In4As2PSb (I-4), +2% biaxial strain in the (001) plane; SG4; lowest optical phonon at the zone centre (negative if imaginary) 46.22 cm⁻¹
1T-VSe₂; r²SCAN+D3(BJ); volume 20.3 Å³/atom
InGeS3 (P-31m); r²SCAN+D3(BJ); formation energy -0.64 eV/atom
BiSbGeO₅ (Cm, #8), ε_[001] = +1.6%, uniaxial; DFT (PBEsol) (remark: without LO-TO splitting); highest zone-center phonon 840 cm-1
TlRbS (P3m1, #156); DFT (PBEsol) (remark: without LO-TO splitting); highest zone-center phonon 209 cm-1
ZnK₄Sb₂ (R3̄m, #166); r²SCAN+D4; calculated band gap 1.35 eV
YAuCuSi2 (I-4m2); MS2; volume 16.8 Å³/atom
AgPdSrMg (R3m, #160); SevenNet-0 (machine-learned potential); elastic constant C44 14.17 GPa; Poisson's ratio (Hill average) 0.314; longitudinal speed of sound in a polycrystal 3.545 km/s; transverse speed of sound in a polycrystal 1.847 km/s; elastic Debye temperature 210.0 K